Simulation summary

p(2×2) asymmetric-dimer structure of clean Si0.5Ge0.5(100), reaction SiH2Cl2 → SiH2Cl* + Cl*, 1.22 nm² of surface per supercell
functional: rev-vdW-DF2//r2SCAN+rVV10
remark: not checked against measurements; one random arrangement of the alloy
reaction energy (from the separated reactants to the adsorbed products): -1.61 eV

SiO2(101) surface (α-cristobalite) bearing 4.9 OH/nm² as single silanols, reaction O-WF5* + NH3 → O-WF4(NH2)* + HF (co-reactant's ligand exchange; following O-H* + WF6 → O-WF5* + HF; the grafted W is bonded to one O of the surface), slab model with a 1.63 nm² lateral cell
functional: rev-vdW-DF2//r2SCAN+rVV10
remark: not checked against measurements; other bonds change too
reaction energy (from the separated reactants to the separated products): 0.46 eV

reaction CoCp(CO)* → Co(Cp)* + CO* on Co/Si-terminated CoSi(100)
functional: rev-vdW-DF2
remark: this method puts whole depositions too far uphill
reaction energy (each species adsorbed separately): -0.64 eV

the reaction OH* → H* + O* on Rh(111) precovered with 6.0 CH3C per nm², 1.01 nm² cell
functional: RPBE//rev-vdW-DF2
remark: not checked against measurements
reaction energy (each species adsorbed separately): -0.08 eV

bare tungsten(110), reaction HfCp2Me2 → Hf(C5H5)2Me* + Me* (HfCp2Me2 = bis(cyclopentadienyl)dimethylhafnium) at a full inhibitor layer of bis(dimethylamino)dimethylsilane (bound by SiMe2(NMe2)2 → SiC4H12N* + C2H6N*; 1.3 per nm²), 1.48 nm² of surface per supercell
functional: rev-vdW-DF2//r2SCAN+rVV10
remark: not checked against measurements; the inhibitors move aside, over an unknown barrier
reaction energy (from the separated reactants to the adsorbed products): 0.95 eV

pristine α-Al2O3(0001), etch step CCl4(g) → CCl3 (near the surface, with no covalent bond to it) + Cl (on 1 Al), where the CCl3 is held as a cation (CCl4 breaking its C-Cl bond), periodic surface cell, 1.37 nm² in area
functional: rev-vdW-DF2//r2SCAN+rVV10
remark: not checked against measurements; the product is barely a minimum
reaction energy (from the separated reactants to the product): -0.27 eV

cleavage of hydrogen from surface-bound HCHO, with HCO and H both staying adsorbed, on CoSi2(111) terminated by silicon
functional: RPBE//rev-vdW-DF2
remark: not checked against measurements
reaction energy (each species adsorbed separately): -0.12 eV

clean TiN(100) surface, reaction Mo(cht)(CO)3 → MoC10H8O3* (in which its C bonds to the surface's N; Mo(cht)(CO)3 = tricarbonyl(cycloheptatriene)molybdenum), 1.16 nm² of surface per supercell
functional: r2SCAN+rVV10
remark: not checked against measurements
reaction energy (from the separated reactants to the adsorbed products): -1.68 eV

a-HfO2 with an OH site density of 6.7 sites/nm², reaction O-H* + Hf(NMe2)4 → O-Hf(NMe2)3* + HNMe2 (Hf(NMe2)4 = tetrakis(dimethylamido)hafnium) at a full inhibitor layer of bis(dimethylamino)dimethylsilane (bound by SiMe2(NMe2)2 + H* → SiC4H12N* + C2H7N; 1.7 per nm²), 1.19 nm² of surface per supercell
functional: HSE06-D3(BJ)//r2SCAN+rVV10
remark: not checked against measurements; includes a rearrangement of the surface; one patch of a glass that a learned potential made
reaction energy (from the separated reactants to the adsorbed products): -1.28 eV
reaction energy (from the separated reactants to the separated products): -0.67 eV

cyclo[C(CH2CH3)(SiH3)CHCHCHCH](ads) → cyclo[C(CH2CH3)(SiH2)CHCHCHCH](ads) + H(ads) on the mixed Ru/Si-terminated (110) surface of CsCl-structured RuSi
functional: r2SCAN+rVV10//rev-vdW-DF2
remark: not checked against measurements
reaction energy (each species adsorbed separately): -0.03 eV

H-transfer step from adsorbed (CH3)3CNH to the Mo(321) surface, (CH3)3CNH* → (CH3)3CN* + H*
functional: r2SCAN+rVV10//rev-vdW-DF2
remark: not checked against measurements
reaction energy (each species adsorbed separately): -0.65 eV

the reaction PH* → H* + P* on Ir(111)
functional: RPBE//rev-vdW-DF2
remark: not checked against measurements
reaction energy (each species adsorbed separately): -0.52 eV

H-transfer step from adsorbed CCHCHCHC(C)CHC to the Ru(10-11) surface, CCHCHCHC(C)CHC* → CCHC(C)CHCCHC* + H*
functional: optB88-vdW//rev-vdW-DF2
remark: not checked against measurements
reaction energy (each species adsorbed separately): -0.35 eV

decomposition of adsorbed AlH(N(CH3)3) to adsorbed Al(N(CH3)3) and an adsorbed hydrogen atom on the Al/Sc-terminated (111) surface of Al3Sc
functional: rev-vdW-DF2
remark: this method puts whole depositions too far uphill
reaction energy (each species adsorbed separately): -0.27 eV

Si(100)-(2×1), with one H on each dimer atom, reaction SiMe3(NMe2) → SiMe3* + NMe2* (opening one of the surface's Si-Si bonds; SiMe3(NMe2) = (dimethylamino)trimethylsilane), 1.18 nm² cell
functional: HSE06-D3(BJ)//r2SCAN+rVV10
remark: not checked against measurements
reaction energy (from the separated reactants to the adsorbed products): -0.19 eV

reaction Al(Me-amd)* → Al* + Me-amd* on Al/Rh-terminated RhAl(110), Me-amd: N,N'-dimethylacetamidinate
functional: RPBE//rev-vdW-DF2
remark: this method puts whole depositions too far uphill
reaction energy (each species adsorbed separately): 1.66 eV

cleavage of fluorine from surface-bound AlF2I, with AlFI and F both staying adsorbed, on Al3Ti(110) terminated by aluminum
functional: RPBE//rev-vdW-DF2
remark: this method puts whole depositions too far uphill
reaction energy (each species adsorbed separately): 0.42 eV

SiH4* dissociation to SiH3* + H* on the NiSi(111) surface exposing both Ni and Si
functional: rev-vdW-DF2
remark: not checked against measurements
reaction energy (each species adsorbed separately): -1.21 eV

SiH2Br* → SiHBr* + H* on the Mo/Si-terminated (110) surface of tetragonal MoSi2
functional: rev-vdW-DF2
remark: not checked against measurements
reaction energy (each species adsorbed separately): 0.03 eV

methyl-terminated OSG (SiCOH) with Me/Si ≈ 0.67 (Si27C18O45H54 cell), reaction Si-CH3 + CH3OH → Si-OCH3 + CH4 of one molecule with one Si-CH3 bond, for one representative 1.83 Å Si–C bond, attacked Si coordinated by 3 O and 1 C, leaving C by 3 H and 1 Si, at 108°, 111° and 113° to the breaking bond
functional: r2SCAN+rVV10
remark: this method missed its lab check on reaction energies; the glass is a bond-switching model
reaction energy (from the free gas and the empty glass, with the by-product removed to the gas, negative if favourable): -1.25 eV

H-saturated 4H-SiC(000-1), reaction H* + H* → H2(g) (recombinative desorption) at two neighbouring top atoms (C-H and C-H), slab model with a 0.98 nm² lateral cell
functional: rev-vdW-DF2//r2SCAN+rVV10
remark: not checked against measurements; its electronic state is in doubt
reaction energy (to the adsorbed products, before desorption): 4.11 eV
desorption energy of the gaseous product: 0.07 eV

OH- and NH-terminated β-Si3N4(0001) (6.0 OH/nm², 6.0 NH/nm²), reaction O-H* + Hf(OtBu)4 → O-Hf(OtBu)3* + tBuOH (Hf(OtBu)4 = tetrakis(tert-butoxo)hafnium), 1.50 nm² of surface per supercell
functional: optB88-vdW//r2SCAN+rVV10
remark: not checked against measurements; the slab has a lower form
reaction energy (from the separated reactants to the adsorbed products): -1.87 eV
reaction energy (from the separated reactants to the separated products): -1.11 eV
desorption energy of the gaseous product: 0.76 eV

TaI_ads + H_ads -> Ta_ads + HI_ads on TaSi2(10-12) (Si-terminated)
functional: r2SCAN+rVV10//rev-vdW-DF2
remark: this method puts whole depositions too far uphill
reaction energy (each species adsorbed separately): 2.94 eV

otherwise clean In0.25Ga0.75N(10-10), reaction CH3* + H* → CH4(g) (recombinative desorption) at two bonded surface atoms (Ga-CH3 and N-H), 1.39 nm² cell
functional: r2SCAN+rVV10
remark: not checked against measurements; one random arrangement of the alloy
reaction energy (to the separated products): 1.59 eV
reaction energy (to the adsorbed products, before desorption): 1.33 eV
desorption energy of the gaseous product: 0.27 eV